When the gas-phase dipolar dissociation e⁻ + [NbCl₅]2 → NbCl₅⁺ + NbCl₅⁻ + e⁻ is calculated with r2SCAN-D4//ωB97X-D3(BJ) (remark: not checked against measurements), the thermodynamic energy threshold E_thr at 0 K is 7.53 eV.
When the aqueous cleavage of the Si-O bond of Si(OH)3-OH by water (helped by H3PO4) (extra explicit waters: 3, etchant: 1 M, mechanism: associative, path: alternative to the lowest found) is calculated with ωB97M-V/C-PCM//B3LYP-D4 (remark: this method missed its lab check), the maximum Gibbs energy rise from the reactants or any minimum to a later transition state at 25 °C is 94.2 kJ mol⁻¹.